First-principles data

Crystal	Space group	System	Method	Result
Mo3WS8	Pmm2	-1.6% biaxial strain in the (010) plane	HSE06@PBE	theoretical minimum direct band gap 1.788 eV
GaAlO3 (gallium aluminum oxide)	R3c	-	PBE+D3(BJ)	atomic volume 9 Å³/atom
AuAlSSe	Cc	on the lattice of AgAlSSe	PBEsol	electron band mass 0.42 m_e
Ba6ZrSnO2 (barium zirconium tin oxide)	P4/mmm	-	SevenNet-0 (machine-learned potential)	elastic stiffness constant C44 13.57 GPa; Poisson's ratio (Voigt–Reuss–Hill average) 0.349; polycrystalline P-wave velocity 3.367 km/s; speed of sound (shear waves, polycrystal) 1.623 km/s; Debye temperature ΘD from the average sound velocity 166.6 K